{"compound": "wurtzite gallium mononitride", "space_group": "P63mc", "system": "vacancy-Fe pair (v(Ga)–Fe(Ga)), charge -2, spin 3, about C1 symmetry, nucleus: Ga with 4 N at 1.92 to 1.96 Å, 4.5 Å from the atom with the most spin", "method": "r2SCAN on HSE06 geometries", "remark": "the isotropic part lacks core polarization; in a test radical the isotropic part was over 25% off the all-electron value", "⁶⁹Ga isotropic hyperfine coupling [MHz]": -17.1, "⁶⁹Ga anisotropic hyperfine parameter b (A∥ = a + 2b) [MHz]": -0.15}
{"compound": "β-gallium sesquioxide", "space_group": "C2/m", "system": "N in an interstitial position, charge +1, spin 1, about Cs symmetry, nucleus: Ga with 4 O at 1.83 to 1.86 Å, 3.08 Å from the atom with the most spin", "method": "DD-PBE0 on HSE06 geometries", "remark": "the isotropic part lacks core polarization", "⁶⁹Ga isotropic hyperfine coupling [MHz]": -4.49, "⁶⁹Ga anisotropic hyperfine parameter b (A∥ = a + 2b) [MHz]": 0.35}